SnSiGe2 (I-42d), -1% biaxial strain in the (001) plane | GFN1-xTB (tight binding) | E_strained − E_unstrained 1.575 meV atom⁻¹ | average in-plane stress (tensile positive) -1.013 GPa
1T-HfS2 (P-3m1), -1% uniaxial strain along [11-20] | DFT-LDA | E_strained − E_unstrained 1.183 meV atom⁻¹ | uniaxial stress (tension positive) -1.504 GPa
yttrium scandium nitride (YSc4N5) (Immm), +3% biaxial strain in the (001) plane, other dimensions held | DFT (PBE) | E_strained − E_unstrained 29.17 meV atom⁻¹ | average in-plane stress (tensile positive) 12.41 GPa
ordered Cd0.2Hg0.8S (I-4m2), +3% uniaxial strain along [110] | Stillinger-Weber (force field) | E_strained − E_unstrained 3.996 meV atom⁻¹ | uniaxial stress (tension positive) 1.737 GPa
ordered In0.75Ga0.25Te0.5Se0.5 (P3m1), -4.5% uniaxial strain along [1-100] | PET-OMAD-S+D3(BJ) (machine-learned potential) | E_strained − E_unstrained 9.722 meV atom⁻¹ | uniaxial stress (tension positive) -2.394 GPa
BiSb3Se2Te4 (Cm), +1.5% uniaxial strain along [010] | PET-MAD-S 1.6+D3(BJ) (machine-learned potential) | E_strained − E_unstrained 1.004 meV atom⁻¹ | uniaxial stress (tension positive) 0.671 GPa
39R-SiC, +3% biaxial strain in the (11-20) plane, other dimensions held | DFT (PBEsol) | E_strained − E_unstrained 31.16 meV atom⁻¹ | average in-plane stress (tensile positive) 15.48 GPa
ordered Sc0.625Al0.125In0.25N (P2), -2.25% biaxial strain in the (001) plane | DFT (PBEsol) (remark: doubtful) | E_strained − E_unstrained 17.93 meV atom⁻¹
ordered YSc1.5In0.5N3 (Cm), -1.2% biaxial strain in the (001) plane | SevenNet-0 (machine-learned potential) | E_strained − E_unstrained 3.959 meV atom⁻¹ | average in-plane stress (tensile positive) -4.146 GPa
rocksalt GaN (Fm-3m), -3% biaxial strain in the (001) plane | DFT-LDA | E_strained − E_unstrained 23.61 meV atom⁻¹ | average in-plane stress (tensile positive) -14.60 GPa
scandium indium gallium nitride (Sc4InGaN6) (C2/m), -4.5% biaxial strain in the (001) plane | PET-OMat-S+D3(BJ) (machine-learned potential) | E_strained − E_unstrained 62.50 meV atom⁻¹ | average in-plane stress (tensile positive) -22.31 GPa
aluminum arsenide (AlAs), +3% shear strain between [001] and [110] | PET-OMat-S (machine-learned potential) | E_strained − E_unstrained 3.329 meV atom⁻¹ | σ_shear 1.528 GPa
TiSiO4 (C2), +3% uniaxial strain along [001] | MACE-MPA-0 (machine-learned potential) | E_strained − E_unstrained 4.234 meV atom⁻¹ | uniaxial stress (tension positive) 1.727 GPa
ordered Hf0.25Zr0.75O2 (Amm2), -2% biaxial strain in the (001) plane | SevenNet-0 (machine-learned potential) | E_strained − E_unstrained 14.88 meV atom⁻¹ | average in-plane stress (tensile positive) -10.34 GPa
tungsten molybdenum oxide (W2MoO9) (Cmmm), +1.5% shear strain between [001] and [010] | DFT (PBEsol) | E_strained − E_unstrained 0.608 meV atom⁻¹ | σ_shear 0.863 GPa
lanthanum rhenium oxide (La2ReO5) (I4/m), -1.5% uniaxial strain along [110], other dimensions held | PET-OMAD-S (machine-learned potential) | E_strained − E_unstrained 2.717 meV atom⁻¹ | uniaxial stress (tension positive) -3.769 GPa
T′-La2CuO4 (I4/mmm), +1.5% uniaxial strain along [100], other dimensions held | PET-OMAD-S (machine-learned potential) | E_strained − E_unstrained 2.660 meV atom⁻¹ | uniaxial stress (tension positive) 3.851 GPa
ordered InTe0.5Se0.25S0.25 (P3m1), +6.75% shear strain between [0001] and [1-100] | PET-MAD-S 1.6+D3(BJ) (machine-learned potential) | E_strained − E_unstrained 2.789 meV atom⁻¹ | σ_shear 0.150 GPa
platinum sulfide (PtS2), sheet, +4.8% biaxial strain in its plane | PET-MAD-S 1.6+D3(BJ) (machine-learned potential) | E_strained − E_unstrained 55.24 meV atom⁻¹ | average in-plane stress (tensile positive) 4.914 N/m
In4O4SeS (P-6m2), +1% biaxial strain in the (0001) plane, other dimensions held | DFT (PBEsol) | E_strained − E_unstrained 2.198 meV atom⁻¹ | average in-plane stress (tensile positive) 2.689 GPa
lead tin telluride (PbSn4Te5) (I4/mmm), +3% biaxial strain in the (100) plane, other dimensions held | PET-MAD-S 1.6 (machine-learned potential) | E_strained − E_unstrained 15.24 meV atom⁻¹ | average in-plane stress (tensile positive) 2.348 GPa
barium titanium tin oxide (Ba2TiSnO6) (P4/mmm), -0.5% biaxial strain in the (001) plane | rigid-ion Morse (force field) | E_strained − E_unstrained 0.547 meV atom⁻¹ | average in-plane stress (tensile positive) -1.309 GPa
lutetium rhodium cobalt carbide (Lu2RhCoC2) (Pmmm), -0.75% biaxial strain in the (100) plane | PET-OMat-S (machine-learned potential) | E_strained − E_unstrained 1.820 meV atom⁻¹ | average in-plane stress (tensile positive) -2.689 GPa
ordered HfGe0.5Si0.5O4 (I-4), -1.5% biaxial strain in the (110) plane | DFT (PBE) (remark: doubtful) | E_strained − E_unstrained 5.689 meV atom⁻¹
Cu2GaAlO4 (P-3m1), -1% biaxial strain in the (0001) plane | DFT (PBEsol) | E_strained − E_unstrained 2.298 meV atom⁻¹ | average in-plane stress (tensile positive) -3.257 GPa
anatase HfO2, -3% biaxial strain in the (001) plane, other dimensions held | PET-OMAD-S (machine-learned potential) | E_strained − E_unstrained 38.93 meV atom⁻¹ | average in-plane stress (tensile positive) -16.16 GPa
Cs2AgGaCl6 (P-3m1), +0.8% uniaxial strain along [0001] | SevenNet-l3i5+D3(BJ) (machine-learned potential) | E_strained − E_unstrained 0.198 meV atom⁻¹ | uniaxial stress (tension positive) 0.272 GPa
Hf2SSe3, sheet, +6% biaxial strain in its plane | DFT (PBEsol) | E_strained − E_unstrained 66.25 meV atom⁻¹ | average in-plane stress (tensile positive) 4.172 N/m
ordered Sc0.6Ga0.4N (I4/mmm), +2% biaxial strain in the (100) plane | PET-MAD-S 1.6 (machine-learned potential) | E_strained − E_unstrained 12.42 meV atom⁻¹ | average in-plane stress (tensile positive) 9.126 GPa
Ti3CN2 (P-3m1), +4.5% shear strain between [0001] and [11-20] | GFN1-xTB (tight binding) | E_strained − E_unstrained 6.463 meV atom⁻¹ | σ_shear 4.842 GPa
Bi2O2Se (I4/mmm), +3% shear strain between [100] and [001] | DFT (PBE) | E_strained − E_unstrained 0.556 meV atom⁻¹ | σ_shear 0.342 GPa
α-cristobalite SiO2 (P41212), -2% uniaxial strain along [001] | non-SCC DFTB (tight binding) | E_strained − E_unstrained 0.617 meV atom⁻¹ | uniaxial stress (tension positive) -0.730 GPa